compound	system	theory	remark	result
W substituting for Si at the coincidence interface of C54 TiSi₂(001) with Si-terminated 3C-SiC(111)	1 solute atom/0.59 nm², supercell matching 3:7 surface cells, rotation θ = 10.7°, ε(SiC) = 1.6%, 1%, with a < b < c	RPBE	not checked against measurements; an idealized interface, with no sites tried inside the SiC	energy change on moving the solute from a substitutional site in bulk TiSi₂ to the most stable segregation site -2.55 eV
Mn replacing Si at the bilayer graphene/C54 TiSi₂(001) coincidence interface	solute density 1 per 0.59 nm², commensurate at 1:4 surface cells, rotated through 0.1°, graphene lattice strained by -2.8% and -3.4%, axes labelled so a < b < c	RPBE+D4	not checked against measurements; an idealized interface, with no sites tried inside the graphene	energy change on moving the solute from a substitutional site in bulk TiSi₂ to the most stable segregation site -2.18 eV
Zn on the Si site at the (131) twin boundary in C54 TiSi₂	in place of one silicon atom 1.5 Å off the boundary plane, one impurity atom per 0.73 nm², indexed with a < b < c	DFT (r2SCAN)	not checked against measurements	impurity segregation energy with respect to a substitutional lattice site in bulk TiSi₂ (negative if bound) -0.57 eV